Calculated properties

Within vdW-DF-cx, SiTeS (space group No. 14) is found to have a theoretical band gap of 1.69 eV.
V2ScRb3O8 (space group No. 164) was studied in hybrid DFT (HSE06), where its theoretical band gap equals 4.72 eV.
Within hybrid DFT (HSE06), Na2MgZrP2O12S (space group No. 9) is found to have a theoretical band gap of 5.75 eV.
Within B3LYP, BeCaGe2As4 (space group No. 82) is found to have a theoretical band gap of 1.18 eV.